Simulation summary

## o-Hf0.5Zr0.5O2(100) on a-SiO2, O atom (bonded to 1 Si at 1.62 Å, 1 Zr at 2.17 Å and 1 Hf at 2.45 Å; 2.9 Å from the defect's centre; 0.2 Å into the amorphous SiO2 from the interface) at an O vacancy with added Cl (charge +1; 0.6 Å into the orthorhombic Hf0.5Zr0.5O2 from the interface) in a stack
PBEsol ΔSCF on HSE06 geometries results
remark: atoms' shifts narrowly missed their lab check; one small model of the interface; the alloy is an ordered stand-in
core-level O 1s binding-energy shift (relative to the same atom without the defect): 0.07 eV
initial-state part of the O 1s shift (relative to the same atom without the defect): 0.13 eV
final-state (screening) part of the O 1s shift (relative to the same atom without the defect): -0.06 eV

## Pt(111)-electrode/monoclinic HfO2(010)/Pt(111)-electrode structure, O atom (bonded to 4 Hf at 2.14 to 2.25 Å; 3.6 Å from the defect's centre; 4.2 Å into the monoclinic HfO2(010) from the electrode's outer plane) at F on O's site (2.4 Å into the monoclinic HfO2(010) from the electrode's outer plane) in a stack
PBEsol ΔSCF on r²SCAN geometries results
remark: atoms' shifts narrowly missed their lab check; one small model of the interface
core-level O 1s binding-energy shift (relative to the same atom without the defect): 0.16 eV
initial-state part of the O 1s shift (relative to the same atom without the defect): 0.13 eV
final-state (screening) part of the O 1s shift (relative to the same atom without the defect): 0.03 eV

## uncovered (0001) face of cobalt, O atom (bonded to H and S) of intact adsorbed MeSO3H, coverage 1.19 × 10¹⁴ cm⁻²
r²SCAN ΔSCF on r²SCAN+rVV10 geometries results
remark: not checked against measurements; at best metastable, as a reacted form is lower
core-level O 1s binding-energy shift (relative to O bonded to H and S in gaseous MeSO3H, after adding the adsorbate-free surface's work function): -2.18 eV
initial-state part of the O 1s shift (relative to O bonded to H and S in gaseous MeSO3H, after adding the adsorbate-free surface's work function): 0.49 eV
final-state (screening) part of the O 1s shift (relative to O bonded to H and S in gaseous MeSO3H, after adding the adsorbate-free surface's work function): -2.67 eV

## uncovered (111) face of copper, O atom (bonded to C; one of 6 alike) of intact adsorbed dicobalt hexacarbonyl tert-butylacetylene, coverage 0.67 × 10¹⁴ cm⁻²
RPBE ΔSCF on r²SCAN+rVV10 geometries results
remark: not checked against measurements; partly dissociated, with a bond stretched by over 18%
core-level O 1s binding-energy shift (relative to O bonded to C in gaseous CCTBA, after adding the adsorbate-free surface's work function): -3.12 eV